PET-OMat, on slabs that it relaxed and DFT didn't run on monoclinic ordered ZnSn0.5Ge0.5N2 (space group Pc, no. 7) finished: mean surface energy γ of the equilibrium morphology, with slab geometries optimised by an ML potential alone = 1.53 J/m², surface area contribution of the main facet family to the equilibrium morphology (slabs optimised with an ML potential alone) = 21 %, equilibrium crystal shape (ECS) flatness with MLFF-only slab relaxation = 1.064, Wulff shape elongation (slabs relaxed with an MLIP only) = 1.15, sphericity Ψ of the Wulff construction from MLIP-relaxed slabs without DFT relaxation = 0.95
PET-OMat, on slabs that it relaxed and DFT didn't run on ThAu2In (space group Fm-3m) finished: mean surface energy γ of the equilibrium morphology, with slab geometries optimised by an ML potential alone = 0.954 J/m², surface area contribution of the main facet family to the equilibrium morphology (slabs optimised with an ML potential alone) = 47 %, equilibrium crystal shape (ECS) flatness with MLFF-only slab relaxation = 1, Wulff shape elongation (slabs relaxed with an MLIP only) = 1, sphericity Ψ of the Wulff construction from MLIP-relaxed slabs without DFT relaxation = 0.96